{"formula": "Mg2Zn4S5Se", "sg": "Cm", "case": "neutral copper interstitial defect (Cu_i), 36-atom cell, from the pure elements", "xc": "LDA", "remark": "doubtful: it includes the strain energy of another functional's geometry", "formation energy E_f [eV]": 2.48}
{"formula": "Ba2PdPH", "sg": "P21/m", "xc": "HSE06", "cell volume per atom [Å3/atom]": 25.6}
{"formula": "Ti2ZnAl3", "case": "slab model of the (100) surface, about 8 Å thick (on the ordered crystal's own axes)", "xc": "r2SCAN", "work function [eV]": 4.22}
{"formula": "CePdIn4", "sg": "Cmcm", "xc": "PBEsol+D3(BJ)", "remark": "doubtful: differences from other cells or methods may come from unequal k-meshes, smearings or other settings", "near-E_F spin polarization [%]": 57.60}